DFT (r2SCAN) run on Cd1 Ge1 Se2 in R3m, 2D form, 1-layer slab (remark: doubtful) finished: ionization energy = 6.1 eV